DFT results

1. MoOCl4* → MoCl4* + O* over Si-terminated Mo3Si(110) in the presence of 5.9 CH3 per nm², surface cell area 1.35 nm²: RPBE//rev-vdW-DF2 (remark: the layer rearranges into a higher form than its reference, and a lower one may exist; the reactant is unbound in this method, so this means little) reaction barrier measured from the adsorbed reactant 0.99 eV
2. Zr(NEtMe)4 adsorbed on Si(111), with one Cl on each top Si atom, not dissociated, surface concentration 0.65E14 cm-2: r2SCAN+rVV10 (remark: the gap nearly closes, so it's sensitive to the cell and method) adsorbate net charge from Bader analysis 0.06 e, change in vacuum level on adsorption -0.17 eV
3. Hf0.5Zr0.5O2, polar orthorhombic phase (Pca21), film orientation (011), biaxial strain +1%, one Hf16Zr16O64 SQS, switching path: uniform, via tetragonal: r2SCAN meta-GGA (remark: not checked against measurements) polarisation switching barrier 63.1 meV per formula unit, Psp (half the switching charge along c) 49.0 μC/cm2
4. vapor-phase ligand metathesis of Ta(CH3O)5 with AlCl3 giving Ta(CH3O)4Cl and Al(CH3O)Cl2: ωB97M-V//ωB97X-D3(BJ) (remark: not checked against measurements) enthalpy change from reactants to products at 298 K -14.5 kJ mol⁻¹, free enthalpy of reaction ΔrG at 100 °C and 1 bar -17.6 kJ mol⁻¹, free enthalpy of reaction ΔrG at 200 °C and 1 bar -18.2 kJ mol⁻¹, free enthalpy of reaction ΔrG at 300 °C and 1 bar -18.8 kJ mol⁻¹, free enthalpy of reaction ΔrG at 400 °C and 1 bar -19.4 kJ mol⁻¹
5. a-InZnO (In:Zn = 1:5), O atom (bonded to 1 In and 3 Zn; to 4 Zn without the defect; 3.56 Å from the defect) at interstitial H (charge -1; as a hydroxyl; nearest metals Zn at 2.3 Å, Zn at 2.3 Å, Zn at 2.5 Å, Zn at 2.5 Å and In at 2.6 Å): r2SCAN meta-GGA (remark: not checked against measurements; a learned potential made the glass; it may ionize in a larger cell; metals trap two of the electrons, and in HSE06 such forms are almost never as stable as charge +1; without the cell's charged background, about 0.2 eV higher per unit of positive charge; with the core hole its sign may differ) O 1s BE shift (initial state only) vs. mean O BE of the defect-free film -0.47 eV, ΔEB(O 1s, initial state) with respect to the same site in the defect-free cell -0.61 eV
6. polar Pca2₁ phase of HfO2 with 6.25 cat.% Gd and compensating vacancies on 1.56% of O sites, -3% biaxially strained (001) film, disorder represented by a single Hf30Gd2O63 SQS, concerted polarization flip, polar and spacer layers exchanging roles: HSE06 on r2SCAN+rVV10 geometries (remark: not checked against measurements) polarisation switching barrier 65.8 meV per formula unit
7. oxygen vacancy (V_O) in amorphous indium zinc oxide with In:Zn = 5:1, realization no. 4 of the 174-atom cell, electron chemical potential at the CBM, atomic reference ½O2: HSE06 hybrid DFT (remark: a learned potential made the glass; not checked against measurements) formation energy E^f[X^q] of the lowest-energy site, q = +2 0.92 eV
8. amorphous InGaZnO_x (In/Ga/Zn molar ratio 1/2/1), In atom (bonded to 5 O; 3.35 Å from the defect) at interstitial H (charge -1; as H on metal; nearest metals Zn at 1.7 Å, Ga at 1.9 Å, Zn at 2.4 Å, Ga at 2.5 Å and In at 3.4 Å): LAK on r2SCAN geometries (remark: such values missed their lab check, which had only other elements; a learned potential made the glass; usually not the lowest form at this charge) ¹¹⁵In quadrupole coupling C_Q (eQV_zz/h) 211 MHz
9. unpassivated β-Si3N4 (0001) surface, etch step *NH2 + *NH → *N + NH3(g) (NH3 forming from NH2 and a neighbouring NH; once the site has reacted with 3 HBr), 1.50 nm² surface cell: transition-state theory on r2SCAN+rVV10 (remark: not checked against measurements; the initial surface may have a lower form; the products lie above the transition state; the surface is metastable, as it has a lower form) base-10 logarithm of the rate constant k (s⁻¹) for crossing the activation barrier at 25 °C -3.5, base-10 logarithm of the rate constant k (s⁻¹) for crossing the activation barrier at 250 °C 3.7, base-10 logarithm of the rate constant k (s⁻¹) for crossing the activation barrier at 600 °C 7.5
10. (101) surface of α-cristobalite SiO2 with 4.9 Q³ silanols/nm², band of the O-H stretch of weakly hydrogen-bonded OH bonded to Si (the lower in wavenumber of 2 such; one mode per cell) at the reacting site before the step O-H* + HfCp(NMe2)3 → O-Hf(NMe2)3* + CpH, cell area 1.6 nm²: r2SCAN+rVV10 (remark: such values missed their lab check in r2SCAN+rVV10; rough for a hydrogen-bonded group) anharmonicity-corrected wavenumber (Morse model) 3500 1/cm
11. reaction ZrCl4* + Al* → ZrCl3* + AlCl* on Al-terminated D023-ZrAl3(110): rev-vdW-DF2 (remark: this method missed its lab check; the saddle is only one stage's, and another may be higher; the barrier may be too low, as DFT didn't follow the whole path; DFT didn't follow the whole path) energy barrier measured from the isolated adsorbed reactants 1.06 eV
12. diffusion of the pair of substitutional Ag and a vacancy on Ru sites along the Σ3 (111)[1-10] symmetric tilt grain boundary in CsCl-type RuAl: r2SCAN meta-GGA (remark: not checked against measurements) energy change on moving the defect from bulk RuAl to the boundary (negative if energetically favourable) -1.16 eV